| Compound | Space group | System | Functional | Remark | Result |
|---|---|---|---|---|---|
| Nb₂CrMnP₂ | Pmn2₁, #31 | (100) face, 7.0 Å film | DFT-PBEsol | - | calculated band gap 0.00 eV |
| GaAlAs₂ | P1, #1 | selenium replacing arsenic (SeAs) (site 4 of 4), 1 in 16 | DFT-r2SCAN | doubtful | substitution energy 0.72 eV |
| Fe₂Co | Fmmm, #69 | (010) face, 10.1 Å film | DFT-PBE | - | surface energy 2.31 J/m² |
| HfTi₄N₅ | R3̄m, #166 | zirconium replacing hafnium (ZrHf), 1 in 4 | DFT-PBE | - | density of states within about 0.4 eV of the Fermi level 0.405 states/eV per atom |
| TiNiGe₂ | Pmn2₁, #31 | (100) face, 7.8 Å film | DFT-PBE | - | density of states within about 0.2 eV of the Fermi level 0.589 states/eV per atom |
| Si₄C₃Ge | Amm2, #38 | neutral silicon vacancy (VSi) (next to 3 C), 32-atom cell, from the pure elements | DFT-PBEsol | doubtful: it includes the strain energy of another functional's geometry | formation energy -0.48 eV |
| NbReSi | P6̄2m, #189 | - | CHGNet 0.3.0 (machine-learned potential) | - | volume 15.2 Å³ per atom |
| TiNbO₄ | Cmmm, #65 | (100) face, 9.9 Å film | DFT-PBE | - | work function 4.81 eV |